r2SCAN+D3(BJ) gives Sn substituting for P in Cd2GeSiP4 (space group I-4) (1 in 20) (remark: doubtful: it includes the strain energy of another functional's geometry) a ΔE_sub of 1.88 eV.